| crystal | symmetry | functional | bulk modulus [GPa] |
|---|---|---|---|
| Ba2CaSe3 | P-3m1, trigonal | N12 | 41 |
| HfN4NbW2 | P3m1, trigonal | DFT-PBEsol | 342 |
| Al4RhSi2Sr | P4/mmm, tetragonal | DFT-PBEsol | 95 |
| F6Na2Zr | P-62m, hexagonal | DFT-PBEsol | 64 |